Simulation summary

Task: estimate the r²SCAN result for MgZr3Ni8 (space group R3m).
Answer: unscreened plasma frequency 1.99 eV, rms band velocity at the Fermi level 1.79 ×10⁵ m/s, interconnect figure of merit ρλ 25.9 ×10⁻¹⁶ Ω m², ωp,min 1.74 eV, largest principal plasma frequency 2.11 eV and product of resistivity and electron mean free path along the most favourable axis 23.8 ×10⁻¹⁶ Ω m²

Q: What does r²SCAN give for Y2Ir3CuGe4 (space group P-4m2)?
A: The interband ε2 at 0.5 eV is 61, the interband ε2 at 0.75 eV is 65, the interband ε2 at 1 eV is 42, the interband ε2 at 1.25 eV is 30, the interband ε2 at 1.5 eV is 25 and the interband ε2 at 2 eV is 10.

Task: estimate the r²SCAN result for O1 Sr1 Te1 Zn1 (space group P2₁2₁2₁, #19).
Answer: E_f -1.77 eV/atom

Task: estimate the r²SCAN result for N2 Se1 Te2 Y4 (space group C2/m, #12) (remark: elastically unstable).
Answer: stiffness coefficient c44 -9.4 GPa, stiffness coefficient c55 17.3 GPa, stiffness coefficient c66 48.2 GPa, stiffness coefficient c15 -16.4 GPa, stiffness coefficient c25 -16.4 GPa and stiffness coefficient c35 -4.2 GPa

Q: What does r²SCAN give for Sr2CaMg5 (space group I4/mmm)?
A: The E_f is -0.02 eV/atom.

Task: estimate the r²SCAN result for Ir1 Sc1 Sn1 (space group P-62m, #189).
Answer: calculated band gap including spin-orbit coupling 0.00 eV

Q: What does r²SCAN give for ordered Mg₀.₅Zn₀.₅In (space group P4/mmm, #123)?
A: The interband ε2 at 0.5 eV is 60, the interband ε2 at 0.75 eV is 51, the interband ε2 at 1 eV is 43, the interband ε2 at 1.25 eV is 57, the interband ε2 at 1.5 eV is 41 and the interband ε2 at 2 eV is 15.

Task: estimate the r2SCAN+U result for Ga1 In1 Mn1 O4 (space group Imma, #74).
Answer: magnetization M 0.00 μ_B/atom

Task: estimate the r²SCAN result for Cu2 Sr1 Y1 (space group Amm2, #38).
Answer: Cu–Cu nearest-neighbor distance 2.51 Å, distance between the nearest yttrium and copper atoms 2.87 Å and distance between the nearest strontium and copper atoms 3.14 Å

Q: What does r²SCAN give for SrCo2AsN (space group Cmcm)?
A: The average volume of strontium atoms by Bader partitioning is 15.7 Å³, the average volume of cobalt atoms by Bader partitioning is 12.4 Å³, the average volume of arsenic atoms by Bader partitioning is 20.3 Å³ and the average volume of nitrogen atoms by Bader partitioning is 13.1 Å³.

Q: What does r²SCAN give for TiMo5 (space group Cmmm)?
A: The 400–700 nm absorption cross section per volume of a sphere in water in the small-particle limit is 10 μm²/μm³ and the 700–1350 nm absorption cross section per volume of a sphere in water in the small-particle limit is 3.7 μm²/μm³.

Q: What does r2SCAN+rVV10 give for Bi5 Ca8 Sn1 (space group I-4, #82)?
A: The electronic density of states at the Fermi level N(EF) is 0.12 per eV per atom.